Ba2LaC10O3 (space group Pmm2), species: CO / DFT (r2SCAN) / energy cost of CO loss: 3.85 eV per molecule / first-stage gravimetric CO release capacity: 3.9 %